| Formula | Case | Functional | Remark | Overall reaction barrier, maximum energy rise from any state to a subsequent state, including product desorption [eV] |
|---|---|---|---|---|
| α-cristobalite SiO2(101) with 4.9 single silanols per nm² | reaction O-H* + SiMe3(NC4H8) → O-SiMe3* + pyrrolidine (first ligand exchange), 1.63 nm² cell | ωB97M-V//r²SCAN+rVV10 | r2SCAN+rVV10 missed its lab check on barriers; a higher saddle may lie on the way; a lower path may exist; includes a rearrangement after desorption | 0.41 |